Calculated properties

formula & system & theory & electronic permittivity with the gap widened to HSE06's & static permittivity with the gap widened to HSE06's \\
\hline
kotoite-type cadmium orthoborate & carriers: electrons & PBEsol, with the gap widened to HSE06's & 3.4 & 10.1 \\